{"compound": "alpha-Al₂O₃", "space_group": "R3̄c", "system": "vacancy on the aluminum sublattice adjacent to a nitrogen-for-oxygen substitution (V_{Al}–N_{O}), charge -3, spin 1/2, about C1 symmetry, nucleus: Al with 5 O at 1.85 to 2.00 Å and 1 N at 1.89 Å, 1.89 Å from the atom with the most spin", "method": "HSE06", "remark": "the isotropic part lacks core polarization", "²⁷Al Fermi contact coupling A_iso [MHz]": -28.6, "²⁷Al dipolar hyperfine coupling b (A_∥ = a_iso + 2b) [MHz]": 0.66}
{"compound": "wurtzite AlN", "space_group": "P63mc", "system": "Si on N's site, charge +1, spin 1, about Cs symmetry, nucleus: Al with 3 N at 1.84 to 1.87 Å and 1 Si at 2.31 Å, 2.31 Å from the atom with the most spin, mean of 2 alike", "method": "HSE06", "remark": "the isotropic part lacks core polarization", "²⁷Al Fermi contact coupling A_iso [MHz]": 34.0, "²⁷Al dipolar hyperfine coupling b (A_∥ = a_iso + 2b) [MHz]": 8.72}